DFT results

| formula | symmetry | case | theory | remark | result |
|---|---|---|---|---|---|
| Ta2WSnS8 | P1 | N substituting for S (site 4 of 8), 1 in 16 | HSE06 | doubtful: it includes the strain energy of another functional's geometry | energy of substitution 0.59 eV |
| Au3YCa2 | No. 65 | (010)-oriented surface, 22.8 Å thick | LDA | - | electron work function 3.21 eV |
| Zn7Se6Te | Imm2 | neutral Cu interstitial, 28-atom cell | r2SCAN+rVV10 | - | theoretical largest gap near E_F 1.161 eV; theoretical gap between the highest occupied and lowest unoccupied levels 0.000 eV |
| Ge3Si3N8 | No. 174 | hafnium substituting for germanium, 1/6 substitution | TASK | - | median energy of optical transitions 10.61 eV |
| Cu4Ru2La3 | No. 12 | - | r2SCAN | - | a-axis lattice constant 10.98 Å; length of lattice vector b 4.225 Å; c-axis lattice parameter 8.300 Å; density ρ 7.758 g/cm^3; mean NN distance 2.642 Å; β angle of the conventional unit cell 104.0 ° |
| alpha-NiS | No. 194 | (10-10)-oriented surface, 8.8 Å thick | PBEsol | - | density of states N(E) averaged over approximately E_F ± 0.2 eV 0.720 states/eV per atom |
| Ga2Mo3VC2 | No. 156 | - | PET-MAD-S 1.6 (machine-learned potential) | without LO-TO splitting | highest Γ-point phonon frequency 624 cm⁻¹ |
| CaSrGe | No. 157 | zirconium substituting for strontium, 1/9 substitution | HISS | - | theoretical largest gap near E_F 0.312 eV; theoretical gap between the highest occupied and lowest unoccupied levels 0.312 eV; cell spin magnetic moment 2 μB; largest local magnetic moment (spin contribution) 1.105 μB |
| PtLaMg | No. 129 | (100)-oriented surface, 10.5 Å thick | PBEsol | - | γ_surf 1.00 J/m² |
| Cu3TiHf | No. 129 | (100)-oriented surface, 9.5 Å thick | r2SCAN | - | mean NN distance 2.571 Å; geometric slab thickness excluding atomic radii 8.050 Å; closest atom–atom distance 2.496 Å |
| Sr2GeO4 | No. 11 | (100)-oriented surface, 10.8 Å thick | r2SCAN | - | mean NN distance 1.941 Å; geometric slab thickness excluding atomic radii 9.917 Å; closest atom–atom distance 1.735 Å |
| Zn3HgCd2Se6 | No. 8 | chlorine substituting for selenium (next to 1 Cd, 2 Hg and 1 Zn), 1/18 substitution | vdW-DF | doubtful: it includes the strain energy of another functional's geometry | energy of substitution -0.17 eV |
| RhV4 | No. 12 | (010)-oriented surface, 4.1 Å thick | HSE06 | - | density of states N(E) averaged over approximately E_F ± 0.2 eV 0.593 states/eV per atom |
| Cu10AuAg5 | No. 71 | - | EAM (force field) | - | bulk modulus 114 GPa |
| Nb2W3MoC6 | Pmm2 | neutral Mo vacancy, 48-atom cell | PBEsol | - | density of states N(E) averaged over approximately E_F ± 0.4 eV 0.412 states/eV per atom |
| Nb2Ir2GaBi | Fdd2 | - | HSE06 | - | theoretical largest gap near E_F 1.097 eV; theoretical gap between the highest occupied and lowest unoccupied levels 1.097 eV |
| RuTlF6 | R-3m | - | PBEsol | without LO-TO splitting | highest Γ-point phonon frequency 621 cm⁻¹ |
| Al3CuPt4 | No. 69 | (100)-oriented surface, 5.9 Å thick | HSE06 | - | electron work function 4.78 eV |
| TaMg2N3 | No. 36 | (100)-oriented surface, 15.2 Å thick | rev-vdW-DF2 | - | electron affinity (EA) 2.16 eV |
| ScGe2TaO8 | I-4m2 | neutral Ge vacancy (site 1 of 2), 24-atom cell | HSE06 | doubtful: differences from other cells or methods may come from unequal k-meshes, smearings or other settings | largest local magnetic moment (spin contribution) 0.819 μB |
| Sn3Mg4 | No. 71 | (100)-oriented surface, 8.1 Å thick | HSE06 | - | theoretical VBM–CBM gap 0.00 eV |
| Ni2MnO4 | No. 227 | - | r2SCAN | - | near-E_F spin polarization 99.99 % |
| Sc3ZnAl3Ge2 | P31m | Sn substituting for Ge, 1 in 6 | HSE06 | - | density of states N(E) averaged over approximately E_F ± 0.4 eV 0.359 states/eV per atom |
| MoW3Se5Te3 | No. 1 | - | r2SCAN+rVV10 | - | a-axis lattice constant 3.387 Å; length of lattice vector b 5.853 Å; c-axis lattice parameter 14.11 Å |